B20 CoGe, at 20 GPa; PBE; frequency of the lowest Γ-point optical mode (negative values denote imaginary frequencies) 157.6 cm^-1
InS [P63/mmc]; r2SCAN+D3(BJ); frequency of the lowest Γ-point optical mode (negative values denote imaginary frequencies) 21.84 cm^-1
2H-WSe2 [P63/mmc], +3% biaxial strain in the (0001) plane; PET-MAD-S 1.6+D3(BJ) (machine-learned potential); frequency of the lowest Γ-point optical mode (negative values denote imaginary frequencies) 12.95 cm^-1
Ga₃AsSb₂ [Imm2], -0.8% uniaxial strain along [100]; PET-OMAD-S (machine-learned potential); frequency of the lowest Γ-point optical mode (negative values denote imaginary frequencies) 56.53 cm^-1
WP [P6̄m2]; PBE; frequency of the lowest Γ-point optical mode (negative values denote imaginary frequencies) 390.5 cm^-1
wurtzite InSb [P63mc]; r²SCAN; frequency of the lowest Γ-point optical mode (negative values denote imaginary frequencies) 31.54 cm^-1
marcasite-type RuP2 [Pnnm], +1% uniaxial strain along [100]; MACE-MPA-0+D3(BJ) (machine-learned potential); frequency of the lowest Γ-point optical mode (negative values denote imaginary frequencies) 150.1 cm^-1
MoAl [Cmmm], +4.5% uniaxial strain along [100], other dimensions held; PBEsol; frequency of the lowest Γ-point optical mode (negative values denote imaginary frequencies) 92.67 cm^-1
B₂Al₂N₃P [Pm]; PBEsol; frequency of the lowest Γ-point optical mode (negative values denote imaginary frequencies) 186.6 cm^-1; ε∞ (isotropic average) 6.777; zero-frequency electronic refractive index (directional average) 2.603
LaAgAl₃ [I4mm]; PET-MAD-S 1.6 (machine-learned potential); frequency of the lowest Γ-point optical mode (negative values denote imaginary frequencies) 81.31 cm^-1
HfSi₂Ge₃ [I4̄m2]; MACE-MPA-0 (machine-learned potential) (remark: doubtful: it relaxed to a cell whose proportions differ from the given one's by over 8%); frequency of the lowest Γ-point optical mode (negative values denote imaginary frequencies) 39.63 cm^-1
BiRuFe₂O₆ [R3]; SevenNet-l3i5 (machine-learned potential); frequency of the lowest Γ-point optical mode (negative values denote imaginary frequencies) 98.13 cm^-1
ZrSnS₄ [P2/m], at 0.5 GPa; PET-MAD-S 1.6+D3(BJ) (machine-learned potential); frequency of the lowest Γ-point optical mode (negative values denote imaginary frequencies) 61.25 cm^-1
L12 AlFe₃; r²SCAN; frequency of the lowest Γ-point optical mode (negative values denote imaginary frequencies) 244.8 cm^-1
InGa₄AlN₆ [Cm]; GFN1-xTB (tight binding); frequency of the lowest Γ-point optical mode (negative values denote imaginary frequencies) 69.47 cm^-1
ordered Cd₀.₇₅Hg₀.₂₅Se₀.₇₅Te₀.₂₅ [P3m1]; r²SCAN; frequency of the lowest Γ-point optical mode (negative values denote imaginary frequencies) 19.45 cm^-1